Computed values

triclinic TiCsSeS2 (P-1) by r²SCAN+rVV10 => quadrupole coupling size (Ti) 13.6 MHz, highest NQR line (Ti) 2.69 MHz, field gradient Vzz (Se) 48.8 ×10²¹ V/m², field gradient's asymmetry (Se) 0.16